{"formula": "C-doped hBN (dopants on B sites (-1,-2), (-3,-3) and N sites (-1,-2), (-1,-3)) at a lattice strain of (−1, −1)%", "xc": "ΔSCF with r2SCAN", "E(triplet) − E(ground state) [eV]": 0.985}